{"compound": "Cu(BF₄)F", "space_group": "C2/c", "method": "r2SCAN meta-GGA", "compression modulus [GPa]": 24}